When CaMg5Sb4 in P-3m1 (temperature: 900, bands: hse06, doping: 19) is calculated with Boltzmann transport with scattering in proportion to the density of states (r2SCAN's bands fitted to HSE06's, with spin-orbit coupling), the n-type Seebeck coefficient S (10¹⁹ cm⁻³, 900 K, DOS-proportional scattering) is -381 μV K⁻¹ and the Seebeck coefficient at 900 K and a hole concentration of 10¹⁹ cm⁻³ (scattering rate proportional to the DOS) is 246 μV K⁻¹.
We ran Boltzmann transport with scattering in proportion to the density of states (r2SCAN's bands fitted to HSE06's, with spin-orbit coupling) on BeMgP$_4$Si$_2$ in I$\bar{4}$ (temperature: 900, bands: hse06, doping: 19) and found that its n-type Seebeck coefficient S (10¹⁹ cm⁻³, 900 K, DOS-proportional scattering) is -270 μV K⁻¹ and its Seebeck coefficient at 900 K and a hole concentration of 10¹⁹ cm⁻³ (scattering rate proportional to the DOS) is 478 μV K⁻¹.
We ran Boltzmann transport with scattering in proportion to the density of states (r2SCAN's bands fitted to HSE06's, with spin-orbit coupling) on BiCdO$_3$ in R3 (temperature: 900, bands: hse06, doping: 19) and found that its n-type Seebeck coefficient S (10¹⁹ cm⁻³, 900 K, DOS-proportional scattering) is -453 μV K⁻¹ and its Seebeck coefficient at 900 K and a hole concentration of 10¹⁹ cm⁻³ (scattering rate proportional to the DOS) is 721 μV K⁻¹.
When In$_5$S$_7$Tl in P2$_1$/m (temperature: 900, bands: hse06, doping: 19) is calculated with Boltzmann transport with scattering in proportion to the density of states (r2SCAN's bands fitted to HSE06's, with spin-orbit coupling), the n-type Seebeck coefficient S (10¹⁹ cm⁻³, 900 K, DOS-proportional scattering) is -311 μV K⁻¹ and the Seebeck coefficient at 900 K and a hole concentration of 10¹⁹ cm⁻³ (scattering rate proportional to the DOS) is 299 μV K⁻¹.
We ran Boltzmann transport with scattering in proportion to the density of states (r2SCAN's bands fitted to HSE06's, with spin-orbit coupling) on Ba$_4$O$_6$Pd in R$\bar{3}$c (temperature: 900, bands: hse06, doping: 19) and found that its n-type Seebeck coefficient S (10¹⁹ cm⁻³, 900 K, DOS-proportional scattering) is -617 μV K⁻¹ and its Seebeck coefficient at 900 K and a hole concentration of 10¹⁹ cm⁻³ (scattering rate proportional to the DOS) is 427 μV K⁻¹.
We ran Boltzmann transport with scattering in proportion to the density of states (r2SCAN's bands fitted to HSE06's, with spin-orbit coupling) on LaVO$_4$ (lanthanum vanadate) in P2$_1$/c (temperature: 900, bands: hse06, doping: 19) and found that its n-type Seebeck coefficient S (10¹⁹ cm⁻³, 900 K, DOS-proportional scattering) is -620 μV K⁻¹ and its Seebeck coefficient at 900 K and a hole concentration of 10¹⁹ cm⁻³ (scattering rate proportional to the DOS) is 547 μV K⁻¹.
We ran Boltzmann transport with scattering in proportion to the density of states (r2SCAN's bands fitted to HSE06's, with spin-orbit coupling) on 1T-tin diselenide in P$\bar{3}$m1 (temperature: 900, bands: hse06, doping: 19) and found that its n-type Seebeck coefficient S (10¹⁹ cm⁻³, 900 K, DOS-proportional scattering) is -390 μV K⁻¹ and its Seebeck coefficient at 900 K and a hole concentration of 10¹⁹ cm⁻³ (scattering rate proportional to the DOS) is 468 μV K⁻¹.